Calculated properties

compound, theory, result
vertical SiH/PdSe₂ heterostructure of monolayers, r2SCAN+rVV10, E_b 9.99 meV/Å^2; interlayer distance 2.357 angstrom; dipole-induced potential step at the interface -0.08 eV
vertical PbFI/GeH heterostructure of monolayers, r2SCAN+rVV10, E_b 8.13 meV/Å^2; dipole-induced potential step at the interface -0.023 eV